First-principles data

Task: estimate the r²SCAN result for anticotunnite Cs2Se.
Answer: incompressibility 13 GPa

Task: estimate the r²SCAN result for Zn3MnS4 (space group I-42m).
Answer: incompressibility 74 GPa